formula, symmetry, system, method, result
Li3Hf9Ni3Pd5PtAl3Sn6, Cm, -, "r2SCAN, from the elastic constants", polycrystalline longitudinal sound velocity 4.79 km s⁻¹; transverse elastic wave velocity vt of the polycrystalline material 2.70 km s⁻¹; Debye characteristic temperature from elastic data 338 K
KNaAl2Te2S2, P4212, -, r2SCAN+rVV10, formation energy -1.12 eV/atom
Ir2Sn2Sb, P63/mmc, (10-10) surface, r²SCAN, γ_surf 1.01 J/m^2
MgScHfN₃, P3₁12, neutral N monovacancy (V_{N}), r²SCAN, net magnetic moment of the vacancy supercell relative to the pristine supercell 0.00 μB
CaCuP, P6₃/mmc, -, r²SCAN, magnetic moment 0.00 μ_B/atom
CoNi₂B₃, Cmcm, -, r²SCAN, formation energy -0.26 eV/atom
IrPt₂₀Cu₇Au₄, P4/mmm, -, r²SCAN, magnetic moment 0.00 μ_B/atom
AgNb₂F₁₂, P1̄, -, HSE, theoretical bandgap energy 3.25 eV
(0001)-oriented CaPbTe₂ surface, R3̄m, -, r2SCAN+rVV10, γ_surf 0.52 J/m^2
Cs₃(SH)₂(SeH), P1̄, -, HSE, theoretical bandgap energy 3.94 eV
Ti₁₂O₂₃(O₂), Cm, -, HSE, formation energy -3.08 eV/atom
(101̄)-oriented La₄GaTe₃ surface, P2/c, -, RPBE, non-dissociative N₂ adsorption energy with the RPBE functional -1.32 eV